r2SCAN+rVV10 run on monoclinic C12H10Cl2HgN4O2 in P2/c, monoclinic finished: Cl quadrupolar coupling magnitude = 40.0 MHz, highest Cl NQR frequency = 20.0 MHz